Calculated properties

r2SCAN gives an H atom (neighbours Zn at 1.63 Å (which has 3 O), Zn at 1.70 Å (3 O); nearest O at 2.79 and 2.89 Å) at an O vacancy holding one H (charge 0; as H on metal; the missing O was bonded to 4 Zn; nearest metals Zn at 1.8 Å, Zn at 2.2 Å, Zn at 2.8 Å, Zn at 2.9 Å and In at 3.4 Å) in amorphous phase of In-Ga-Zn-O with 1:3:6 cation stoichiometry (remark: not checked against measurements; a learned potential made the glass; it may ionize in a larger cell; this form is never the stable one in HSE06) an isotropic hyperfine coupling a_iso(¹H) of 16.1 MHz, a principal ¹H hyperfine coupling constant of least magnitude of 14.3 MHz, a principal hyperfine parameter A_ii of ¹H (second largest in magnitude) of 14.5 MHz and a ¹H hyperfine interaction along the principal axis of strongest coupling of 19.5 MHz. r2SCAN predicts that an H atom (neighbours In at 1.89 Å (which has 4 O), In at 2.06 Å (5 O), In at 2.20 Å (5 O); nearest O at 2.48 and 2.66 Å) at an O vacancy holding one H (charge 0; as H on metal; the missing O was bonded to 4 In; nearest metals In at 2.1 Å, In at 2.1 Å, In at 2.1 Å, In at 2.6 Å and In at 2.9 Å) in amorphous phase of In-Ga-Zn-O with 3:2:1 cation stoichiometry (remark: not checked against measurements; a learned potential made the glass; it may ionize in a larger cell; this form is never the stable one in HSE06) has an isotropic hyperfine coupling a_iso(¹H) of 24 MHz, a principal ¹H hyperfine coupling constant of least magnitude of 21.5 MHz, a principal hyperfine parameter A_ii of ¹H (second largest in magnitude) of 21.9 MHz and a ¹H hyperfine interaction along the principal axis of strongest coupling of 28.5 MHz. LAK on r2SCAN geometries gives an H atom (neighbours In at 1.80 Å (which has 4 O), In at 2.04 Å (3 O); nearest O at 2.82 and 2.86 Å) at an O vacancy holding one H (charge 0; as H on metal; the missing O was bonded to 4 In; nearest metals In at 2.2 Å, In at 2.3 Å, In at 2.6 Å, In at 2.7 Å and Ga at 3.6 Å) in low-density a-InGaZnO4 (ρ = 5.53 g/cm³) (remark: not checked against measurements; a learned potential made the glass; this form is never the stable one in HSE06) an isotropic hyperfine coupling a_iso(¹H) of 20.9 MHz, a principal ¹H hyperfine coupling constant of least magnitude of 16.6 MHz, a principal hyperfine parameter A_ii of ¹H (second largest in magnitude) of 17.9 MHz and a ¹H hyperfine interaction along the principal axis of strongest coupling of 28.1 MHz. HSE06 on r2SCAN geometries gives an H that isn't a hydroxyl's at an O vacancy holding one H (charge 0; with one electron trapped on metals) in amorphous oxide of Ga and Zn in the atomic ratio 1:1 (remark: not checked against measurements; a learned potential made the glass; such forms are almost never the stable ones; some sites may ionize in a larger cell; some sites aren't minima in HSE06) a ¹H isotropic hfc, mean over 12 sites where it bonds to 1 Ga and 1 Zn of 63 MHz and a ⟨A_iso⟩ for ¹H over the 9 sites bonded to 2 Zn of 53 MHz. HSE06 on r2SCAN geometries gives an H atom (neighbours Ga at 1.53 Å (which has 3 O); nearest O at 2.33 and 2.36 Å) at an O vacancy holding one H (charge 0; as H on metal; the missing O was bonded to 2 In and 2 Ga; nearest metals Ga at 2.0 Å, In at 2.1 Å, Ga at 2.2 Å, In at 2.2 Å and Zn at 3.4 Å) in amorphous phase of In-Ga-Zn-O with 2:3:1 cation stoichiometry (remark: not checked against measurements; a learned potential made the glass; it may ionize in a larger cell; this form is never the stable one in HSE06) an isotropic hyperfine coupling a_iso(¹H) of 57.6 MHz, a principal ¹H hyperfine coupling constant of least magnitude of 54.3 MHz, a principal hyperfine parameter A_ii of ¹H (second largest in magnitude) of 56.4 MHz and a ¹H hyperfine interaction along the principal axis of strongest coupling of 62.1 MHz. HSE06 on r2SCAN geometries predicts that an H atom (neighbours Ga at 1.69 Å (which has 3 O), Ga at 1.78 Å (4 O), Ga at 2.10 Å (3 O); nearest O at 2.46 and 2.48 Å) at an O vacancy holding one H (charge 0; as H on metal; the missing O was bonded to 3 Ga; nearest metals Ga at 1.6 Å, Ga at 1.7 Å, Ga at 2.3 Å, Ga at 3.3 Å and Ga at 3.4 Å) in amorphous oxide of Ga and Zn in the atomic ratio 5:1 (remark: not checked against measurements; a learned potential made the glass; this form is never the stable one in HSE06) has an isotropic hyperfine coupling a_iso(¹H) of 266 MHz, a principal ¹H hyperfine coupling constant of least magnitude of 257 MHz, a principal hyperfine parameter A_ii of ¹H (second largest in magnitude) of 258 MHz and a ¹H hyperfine interaction along the principal axis of strongest coupling of 285 MHz. r2SCAN gives an H atom (neighbours Ga at 1.56 Å (which has 3 O); nearest O at 2.41 and 2.62 Å) at an O vacancy holding one H (charge 0; as H on metal; the missing O was bonded to 3 Ga; nearest metals Ga at 1.8 Å, Ga at 2.3 Å, Ga at 2.8 Å, Ga at 3.1 Å and Ga at 3.6 Å) in Ga2O3 (amorphous) (remark: not checked against measurements; a learned potential made the glass; this form is never the stable one in HSE06) an isotropic hyperfine coupling a_iso(¹H) of 4.7 MHz, a principal ¹H hyperfine coupling constant of least magnitude of 3.7 MHz, a principal hyperfine parameter A_ii of ¹H (second largest in magnitude) of 3.8 MHz and a ¹H hyperfine interaction along the principal axis of strongest coupling of 6.5 MHz. r2SCAN predicts that an H that isn't a hydroxyl's at an O vacancy holding one H (charge 0; with one electron trapped on metals) in amorphous oxide of In and Zn in the atomic ratio 1:1 (remark: not checked against measurements; a learned potential made the glass; such forms are almost never the stable ones; some sites may ionize in a larger cell; some sites have a separate and much higher structure than the next lower charge's) has an average isotropic ¹H HFCC for 6 sites of 72 MHz, a minimum isotropic ¹H HFCC across 6 sites of 23 MHz, a maximum isotropic hfc constant for ¹H (6 sites) of 244 MHz and a ¹H isotropic HFCC std. dev. (1σ, 6 sites) of 85 MHz.